Crystal & Symmetry & Theory & ΔE$_f$ [eV/atom] \\
\hline
Pa$_2$F$_9$ & I$\bar{4}$3m & r²SCAN & -4.13 \\
Ru$_3$RhAl$_4$ & P4/mmm & r²SCAN & -0.84 \\